Calculated properties

crystal	system	functional	remark	Fermi-level density of states of cation layer 7 [per eV per cation]	Fermi-level density of states of cation layer 8 [per eV per cation]	Fermi-level density of states of cation layer 9 [per eV per cation]	Fermi-level density of states of cation layer 10 [per eV per cation]	Fermi-level density of states of cation layer 11 [per eV per cation]	Fermi-level density of states of cation layer 12 [per eV per cation]
polar tetragonal (P4mm) BaTiO<sub>3</sub>(001) slab between the (001) faces of two short-circuited platinum electrodes	17 cation planes thick, ending in BaO, fcc Pt strained to fit the film, abrupt single-domain model, with Pb in place of all the outermost cations at its top interface, polarized away from the top interface, planes counted from the interface that the polarization points away from	r2SCAN+rVV10	not checked against measurements	1.2e-06	1.1e-05	8.4e-08	3.2e-06	4.7e-08	2.9e-05